Simulation summary

| compound | space group | functional | result | experiment |
|---|---|---|---|---|
| ZnInAlTeSe3 | P1 | hybrid DFT (HSE06) | computed minimum direct band gap 2.15 eV; bandgap calculated with spin–orbit coupling (SOC) 2.05 eV; computed direct gap E$_g$,dir with spin-orbit coupling included 2.05 eV | - |
| Ca11GaSb9 | Iba2 | hybrid DFT (HSE06) | computed minimum direct band gap 1.38 eV; bandgap calculated with spin–orbit coupling (SOC) 1.27 eV; computed direct gap E$_g$,dir with spin-orbit coupling included 1.35 eV | - |
| LiBa2OsN4 | P21/m | hybrid DFT (HSE06) | computed minimum direct band gap 0.50 eV | - |
| CdSb$_2$H$_4$F$_{16}$ | P-1 | hybrid DFT (HSE06) | computed minimum direct band gap 7.03 eV; bandgap calculated with spin–orbit coupling (SOC) 6.99 eV; computed direct gap E$_g$,dir with spin-orbit coupling included 7.03 eV | - |
| GeAsP | P1 | hybrid DFT (HSE06) | computed minimum direct band gap 1.12 eV; bandgap calculated with spin–orbit coupling (SOC) 0.65 eV | - |
| BaCuSi$_2$P$_3$ | P2$_1$/m | hybrid DFT (HSE06) | computed minimum direct band gap 1.81 eV; bandgap calculated with spin–orbit coupling (SOC) 1.12 eV | - |
| C$_9$H$_3$FMn$_2$O$_6$ | C2/c | hybrid DFT (HSE06) | computed minimum direct band gap 3.80 eV | - |
| CaTiF$_6$ (calcium titanium fluoride) | C2/m | hybrid DFT (HSE06) | computed minimum direct band gap 7.08 eV; bandgap calculated with spin–orbit coupling (SOC) 7.07 eV | - |
| TlBiS$_2$ (thallium bismuth sulfide) | R-3m | hybrid DFT (HSE06) | computed minimum direct band gap 0.83 eV; bandgap calculated with spin–orbit coupling (SOC) 0.26 eV; computed direct gap E$_g$,dir with spin-orbit coupling included 0.26 eV | band gap 0.4 eV |
| Ag$_5$Fe$_2$F$_{12}$ (silver iron fluoride) | C2/m | r²SCAN+U | computed minimum direct band gap 0.71 eV | - |
| Tl2HgMnCl6 | C2/m | hybrid DFT (HSE06) | computed minimum direct band gap 2.37 eV; bandgap calculated with spin–orbit coupling (SOC) 2.36 eV | - |
| Ge$_2$SeS$_3$ | Cm | hybrid DFT (HSE06) | computed minimum direct band gap 2.77 eV; bandgap calculated with spin–orbit coupling (SOC) 2.66 eV | - |
| RbAgPbCl$_6$ (rubidium silver lead chloride) | P312 | hybrid DFT (HSE06) | computed minimum direct band gap 1.73 eV; bandgap calculated with spin–orbit coupling (SOC) 1.68 eV; computed direct gap E$_g$,dir with spin-orbit coupling included 1.73 eV | - |
| K3Mg2SnCl9 | P-3m1 | r²SCAN+rVV10 | computed minimum direct band gap 3.99 eV; bandgap calculated with spin–orbit coupling (SOC) 3.64 eV | - |
| RbNa$_2$ScBr$_6$ (rubidium sodium scandium bromide) | R3 | hybrid DFT (HSE06) | computed minimum direct band gap 4.80 eV; bandgap calculated with spin–orbit coupling (SOC) 4.65 eV; computed direct gap E$_g$,dir with spin-orbit coupling included 4.65 eV | - |
| C$_{14}$H$_{13}$NO$_7$ | P2$_1$ | hybrid DFT (HSE06) | computed minimum direct band gap 3.45 eV; bandgap calculated with spin–orbit coupling (SOC) 3.38 eV | - |
| SrRu(BO$_3$)$_2$ | R-3 | hybrid DFT (HSE06) | computed minimum direct band gap 2.14 eV | - |
| AsTeSe | C2/m | hybrid DFT (HSE06) | computed minimum direct band gap 0.65 eV; bandgap calculated with spin–orbit coupling (SOC) 0.42 eV; computed direct gap E$_g$,dir with spin-orbit coupling included 0.42 eV | - |
| Ba2CaAl2Sb4 | C2/m | hybrid DFT (HSE06) | computed minimum direct band gap 0.38 eV; bandgap calculated with spin–orbit coupling (SOC) 0.32 eV; computed direct gap E$_g$,dir with spin-orbit coupling included 0.33 eV | - |
| C$_{16}$H$_{13}$BrOS | Cc | hybrid DFT (HSE06) | computed minimum direct band gap 2.50 eV; bandgap calculated with spin–orbit coupling (SOC) 2.50 eV | - |
| CuGeSbO5 | C2/c | hybrid DFT (HSE06) | computed minimum direct band gap 0.86 eV; bandgap calculated with spin–orbit coupling (SOC) 0.71 eV; computed direct gap E$_g$,dir with spin-orbit coupling included 0.86 eV | - |
| K$_2$Li$_2$PaTe$_4$ (potassium lithium protactinium telluride) | C2/m | hybrid DFT (HSE06) | computed minimum direct band gap 2.12 eV | - |
| Rb$_3$CaPb$_2$F$_9$ (rubidium calcium lead fluoride) | P-3m1 | hybrid DFT (HSE06) | computed minimum direct band gap 5.27 eV; bandgap calculated with spin–orbit coupling (SOC) 4.47 eV; computed direct gap E$_g$,dir with spin-orbit coupling included 4.47 eV | - |
| Sr$_2$Ga$_2$SiO$_7$ | P2$_1$ | hybrid DFT (HSE06) | computed minimum direct band gap 5.42 eV; bandgap calculated with spin–orbit coupling (SOC) 5.28 eV | - |
| NaNpSeS | R3m | hybrid DFT (HSE06) | computed minimum direct band gap 1.63 eV | - |
| FeTe3O7Cl | P21/c | r²SCAN+U+rVV10 | computed minimum direct band gap 2.55 eV; bandgap calculated with spin–orbit coupling (SOC) 2.53 eV | - |
| NaLiTlSb (sodium lithium thallium antimonide) | F-43m | hybrid DFT (HSE06) | computed minimum direct band gap 0.71 eV; bandgap calculated with spin–orbit coupling (SOC) 0.27 eV; computed direct gap E$_g$,dir with spin-orbit coupling included 0.27 eV | - |
| KAuH (potassium gold hydride) | C2/m | hybrid DFT (HSE06) | computed minimum direct band gap 1.65 eV; bandgap calculated with spin–orbit coupling (SOC) 1.46 eV; computed direct gap E$_g$,dir with spin-orbit coupling included 1.71 eV | - |
| K2RaIrO4 | I-4m2 | hybrid DFT (HSE06) | computed minimum direct band gap 2.35 eV | - |
| Cs4Zr6BBr17 | P-421m | hybrid DFT (HSE06) | computed minimum direct band gap 1.69 eV; bandgap calculated with spin–orbit coupling (SOC) 1.63 eV | - |
| CsCrF$_3$ (cesium chromium fluoride) | I4/mcm | r²SCAN+U | computed minimum direct band gap 2.60 eV | - |
| C$_{34}$H$_{35}$N$_3$O$_2$ | P1 | hybrid DFT (HSE06) | computed minimum direct band gap 3.97 eV; bandgap calculated with spin–orbit coupling (SOC) 3.97 eV | - |